Simulation summary

near-interfacial V_O in an amorphous HfO$_2$/In$_2$O$_3$ bilayer, both layers amorphous, site in the amorphous In$_2$O$_3$ film, 6.5 Å off interface 1, CN = 4 (In) / HSE06 (remark: one site in one model; one charge is only metastable; the glass itself may hold the carrier; a charge may be bound only by the small cell; a lower structure may be missing; this method missed its lab check) / defect level (+2/+1) above E$_V$ of a-In$_2$O$_3$ 2.52 eV / trap level (+2/+1) below E$_C$ of a-In$_2$O$_3$ -0.48 eV / defect level (+2/+1) above E$_V$ of a-HfO$_2$ 2.72 eV / trap level (+2/+1) below E$_C$ of a-HfO$_2$ 2.84 eV